{"formula": "monoclinic HfO2", "case": "Sn–S complex (Sn_Hf–S_O), charge-state-specific ground-state geometry", "xc": "DD-r2SCAN", "remark": "not checked against measurements", "V_rel (q = +2, EF = VBM) [Å³]": 5.1, "relaxation volume ΔV_rel of the +2 charge state, Fermi energy at the conduction band edge [Å³]": 7.6, "dE_f/dε_∥ ((001) biaxial strain, tension positive, charge state +2, EF = E_VBM) [meV/%]": -176, "first derivative of the defect formation energy with respect to tensile strain, [100] uniaxial stress, q = +2, Fermi level pinned at the top of the valence band [meV/%]": 10}
{"formula": "Ru2Al3", "sg": "I4/mmm, #139", "case": "Br hopping between interstitial positions, highest-energy TS for 3D migration, Br coordination: 4 Al + 2 Ru", "xc": "DFT (r2SCAN)", "remark": "rough, from a coarse k-mesh", "Ω_rel [Å³]": 32.2}